Simulation summary

According to DFT-r2SCAN, SrZn3Al4 (P4/mmm) has a 400–700 nm absorption cross section per volume of a sphere in water in the small-particle limit of 9.7 μm²/μm³ and a 700–1350 nm absorption cross section per volume of a sphere in water in the small-particle limit of 6.0 μm²/μm³.

At the DFT-r2SCAN level, Hf4PdGa3 (Pmm2) shows a gallium 4p occupation number per atom of 2.5 and a normalized first moment of the occupied Ga 4p projected density of states about EF of -2.75 eV.

At the r2SCAN+U level, Cs2RbPuCl6 (P21/c) shows a net magnetic moment μ of 0.50 μ_B/atom.

According to r2SCAN+U shifted to the HSE06 gap, Na3Ni2GaO6 (C2/m) has a long-wavelength refractive index of 2.10, a high-frequency dielectric constant ε∞ of 4.43, an index of refraction n for 589 nm light of 2.26, a birefringence Δn at long wavelengths of 0.455, a Δn at 589 nm of 0.588 and a direct-transition absorption onset at α = 1 × 10⁴ cm⁻¹ of 2.45 eV.

According to DFT-r2SCAN, K3InW2O9 (P-3m1) has a conduction-band effective mass of 1.00 mₑ.

At the DFT-r2SCAN level, MgCu4Ge2 (R-3m) shows a R at λ = 450 nm of 47 %, a R at λ = 550 nm of 60 %, a R at λ = 633 nm of 64 % and a R at λ = 650 nm of 66 %.

According to r2SCAN+rVV10, the Mössbauer signal from 121Sb nuclei in Ag2MgSbS4 (I-4) has a δIS (Sb, rel. to InSb) of -4.54 mm/s, a nuclear quadrupole coupling constant of antimony of 0.56 mm/s, a Sb-site Vzz of -1.28 ×10²¹ V/m² and an EFG asymmetry parameter η at the Sb site of 0.00.

At the DFT-r2SCAN level, Ca2In8Al (P4/mmm) shows an interband contribution to ε2 at 0.5 eV of 161, an interband contribution to ε2 at 0.75 eV of 81, an interband contribution to ε2 at 1 eV of 50, an interband contribution to ε2 at 1.25 eV of 36, an interband contribution to ε2 at 1.5 eV of 30 and an interband contribution to ε2 at 2 eV of 17.

According to DFT-r2SCAN, CaCoNiGe2 (I-4m2) has an E_f of -0.49 eV/atom.

According to DFT-r2SCAN, Sc4Mg3Ni (P4/mmm) (remark: metallic, and in good metals electrons carry most of the heat) has a B/G of 1.93, a longitudinal sound velocity vL of 5.74 km/s, a transverse speed of sound of 3.17 km/s, a mean sound speed of 3.54 km/s, a θ_Debye of 379 K and a minimum phonon thermal conductivity of 0.87 W/(m K).

According to r2SCAN+rVV10, BiSnTe2 (Cmcm) has an unscreened Drude plasma energy of 4.88 eV, a minimum unscreened plasma energy over polarizations of 4.71 eV, a lowest plasmon energy ħω_pl of 15.45 eV, a LSPR quality factor −ε′/ε″ (λ = 633 nm) of 0.21, a solar energy absorption of an opaque layer of 31 % and a luminous transmittance of a 10 nm thick film of 13 %.

At the r2SCAN+rVV10 level, SrFeSi (P4/nmm) shows a Sr-site Vzz of -2.40 ×10²¹ V/m², an EFG asymmetry parameter η at the Sr site of 0.02, an absolute value of eQV_zz/h at the strontium nucleus of 17.7 MHz, a frequency of the uppermost Sr NQR line of 2.95 MHz, a Fe-site Vzz of 1.86 ×10²¹ V/m² and an EFG asymmetry parameter η at the Fe site of 0.64.

According to r2SCAN+rVV10, Ag2HgGeSe3S (Cm) has a germanium 4p occupation number per atom of 2.2, a selenium 4p occupation number per atom of 4.7, a VBM-referenced center of mass of the occupied Se 4p partial DOS of -2.97 eV, a sulfur 3p occupation number per atom of 4.8 and a VBM-referenced center of mass of the occupied S 3p partial DOS of -3.30 eV.

According to DFT-r2SCAN, LaCo2Ga2B (P4/mmm) has a partial DOS of La 5d states at EF per eV and La atom of 0.64, a partial DOS of La 4f states at EF per eV and La atom of 0.046, a partial DOS of Co 3d states at EF per eV and Co atom of 0.43, a partial DOS of Ga 4s states at EF per eV and Ga atom of 0.020, a partial DOS of Ga 4p states at EF per eV and Ga atom of 0.25 and a partial DOS of B 2p states at EF per eV and B atom of 0.11.

According to r2SCAN+U, CoAlF6 (P-1) has a band gap pressure coefficient of -6.2 meV/GPa, a calculated dE_g/d ln V of 0.22 eV, a volume dependence of the magnetic moment, ∂ln m/∂ln V of 0.00 and a bulk modulus of 36.2 GPa.

According to DFT-r2SCAN, Y3Pd2In4 (P-6) (remark: metallic, and in good metals electrons carry most of the heat) has a B/G of 2.24, a longitudinal sound velocity vL of 4.19 km/s, a transverse speed of sound of 2.22 km/s, a mean sound speed of 2.48 km/s, a θ_Debye of 260 K and a minimum phonon thermal conductivity of 0.60 W/(m K).

According to DFT-r2SCAN, BaCaSn (P63mc) has a DOS effective mass md* of the conduction band of 0.65 mₑ, an effective density of states at the conduction band edge at 300 K of 1.3e+19 cm⁻³, an energy distance from the lowest conduction band to the next of 1.34 eV, an effective mass (holes) of 0.59 mₑ, an effective hole mass for density of states calculations of 1.7 mₑ and a 300 K effective density of valence-band states NV of 5.4e+19 cm⁻³.

At the DFT-r2SCAN level, Ba2Zn3AlSn4 (P-4m2) shows an ε1 at 633 nm of 4.6 and an imaginary part of the dielectric function at 633 nm of 26.

At the DFT-HSE06 level, Sr2SnO(PO4)2 (C2/c) shows a calculated Eg (direct) of 5.58 eV, a calculated band gap with SOC of 5.56 eV and a calculated lowest direct bandgap including spin-orbit interaction of 5.58 eV.

According to DFT-r2SCAN, Y2PdPt3Al4 (P-4m2) has an interband contribution to ε2 at 3 eV of 5.8 and an interband contribution to ε2 at 5 eV of 7.3.

According to r2SCAN+rVV10, CuGa2Se3Cl (Cm) has a conduction-band effective mass of 0.22 mₑ.

At the DFT-r2SCAN level, Y2MnCuC (P4/mmm) shows a volume of 18.7 Å^3/atom.

According to DFT-r2SCAN, SrCaCuO2Cl2 (I4mm) has a conduction-band effective mass of 1.20 mₑ.

At the DFT-r2SCAN level, ZrNiRhCu (Pmmm) shows an avg. Bader charge (Zr) of 1.64 e, an avg. Bader charge (Ni) of -0.46 e, an avg. Bader charge (Rh) of -0.93 e and an avg. Bader charge (Cu) of -0.25 e.

At the r2SCAN+rVV10 level, CsCu2TaSe4 (Ama2) shows a volume of 27.1 Å^3/atom.

At the DFT-r2SCAN level, La4RhIn12 (Im-3m) shows a Bader volume averaged over La sites of 24.1 Å³, a Bader volume averaged over Rh sites of 22.8 Å³ and a Bader volume averaged over In sites of 26.6 Å³.

At the DFT-r2SCAN level, Y3Cu2Ga7 (Cmmm) shows an unscreened Drude plasma energy of 4.63 eV, a minimum unscreened plasma energy over polarizations of 2.65 eV, a lowest plasmon energy ħω_pl of 14.17 eV, a LSPR quality factor −ε′/ε″ (λ = 633 nm) of 0.22, a solar energy absorption of an opaque layer of 38 % and a luminous transmittance of a 10 nm thick film of 25 %.

According to DFT-r2SCAN, CeMgNi4 (F-43m) (remark: metallic, and in good metals electrons carry most of the heat) has a B/G of 2.33, a longitudinal sound velocity vL of 5.25 km/s, a transverse speed of sound of 2.75 km/s, a mean sound speed of 3.07 km/s, a θ_Debye of 379 K and a minimum phonon thermal conductivity of 1.0 W/(m K).

At the DFT-HSE06 level, CsCe(CO3)2 (C2/c) shows a calculated band gap Eg of 4.44 eV.

At the DFT-r2SCAN level, TiFe6Si5 (Immm) shows a partial DOS of Ti 3d states at EF per eV and Ti atom of 0.006, a partial DOS of Fe 3d states at EF per eV and Fe atom of 0.075 and a partial DOS of Si 3p states at EF per eV and Si atom of 0.003.

According to r2SCAN+rVV10, Ba4Ag4Si2Te9 (Pbam) has a ΔE_hull of 0.0 meV/atom, an E_coh of 3.83 eV/atom, a volumetric mass density of 6.01 g/cm³ and a formation energy per atom including spin-orbit coupling of -0.995 eV/atom.

At the r2SCAN+rVV10 level, CsScGeSe3 (P21/m) shows an absolute value of eQV_zz/h at the scandium nucleus of 1.21 MHz, a frequency of the uppermost Sc NQR line of 0.238 MHz, a Ge-site Vzz of -8.18 ×10²¹ V/m², an EFG asymmetry parameter η at the Ge site of 0.33, an absolute value of eQV_zz/h at the germanium nucleus of 38.8 MHz and a frequency of the uppermost Ge NQR line of 6.40 MHz.